DFT results

| Formula | Space group | Case | Functional | Remark | Surface energy relative to the bulk and H2 molecules [J/m²] |
|---|---|---|---|---|---|
| SiGe | C2/c | (001) surface, 4.8 Å film, hydrogen-capped | PET-OMAD-S (machine-learned potential) | - | 0.205 |
| Ge (germanium) | Ia-3 | (110) facet, 7.4 Å film, hydrogen-capped | rSCAN | doubtful: it includes the strain energy of another functional's geometry | 0.310 |
| (11-20) 2H-silicon carbide surface | P6_3mc | 12.3 Å film, hydrogen-capped | PBEsol | - | 0.015 |